- coincidence interface of Si-terminated NiSi2(111) with O-terminated α-quartz SiO2(0001), matched at 7:4 surface cells, rotated by 19.1°, SiO2 strained by 2.4% and 2.4%: r²SCAN (remark: not checked against measurements; an idealized interface; a lower structure may exist; the partner has distorted; the bare oxygen-rich face may have a lower form) work of cleaving inside the NiSi2, leaving its interfacial layer attached 2.64 J/m²
- coincidence interface of Si-terminated NiSi2(111) with Si-terminated 3C-SiC(111), matched at 9:13 surface cells, rotated by 13.9°, SiC strained by 2.9% and 2.9%: r²SCAN (remark: not checked against measurements; an idealized interface) work of cleaving inside the NiSi2, leaving its interfacial layer attached 2.30 J/m²
- coincidence interface of Si-terminated NiSi2(111) with Ti-terminated TiN(111), matched at 7:12 surface cells, rotated by 10.9°, TiN strained by -2.8% and -2.8%: r²SCAN (remark: not checked against measurements; an idealized interface) work of cleaving inside the NiSi2, leaving its interfacial layer attached 2.17 J/m²